Simulation summary

RPBE gives the (2 0 1) facet of ThPd5Cd2 (space group Pbam) (remark: perhaps lowered by a distortion) a surface energy of 0.7 J/m². r²SCAN predicts that Ca4ZnO5 (space group R-3m) has a volume of 13 Å³ per atom. r²SCAN predicts that Zr2GeO6 (space group P2/c) has a density of 6.01 g/cm³, an energy above competing phases of 23 meV/atom and a cohesive energy of 6.68 eV/atom. r²SCAN predicts that the (1 0 -1) facet of CoCu4Ge (space group P2_1/m) has a surface energy of 1.5 J/m². HSE06 gives β-Ga2O3 a calculated least direct gap of 4.15 eV and a calculated band gap with spin-orbit coupling of 4.13 eV. Experiment gives Ga2O3 (C2/m) a smallest direct gap of 4.9 eV (β, ARPES) and a band gap of 4.8 eV (β, 298 K). r²SCAN predicts that BaSrCaMgSi2O8 (space group P3m1) has a volume of 13 Å³ per atom. r²SCAN gives the (1 1 0) facet of PbMg7PdSn15O40 (space group Pm) (remark: may be polar) a surface energy of 1.2 J/m². r²SCAN gives YAgO2 (space group R-3m) a formation energy of -2.5 eV per atom. r²SCAN gives Sm3AlS6 (space group Cmc2_1) a shear modulus of 30 GPa and a Young's modulus of 80 GPa. r²SCAN gives Hf2Zr7InC8Sb (space group P3m1) a bulk modulus of 178 GPa. r²SCAN predicts that CoNi2Cu4 (space group R-3m) (remark: the magnetic order is undecided) has a net magnetic moment of 0.5 μB per atom. r²SCAN gives Mn2Fe6GeAs7 (space group Pm) a net magnetic moment of 0.0 μB per atom.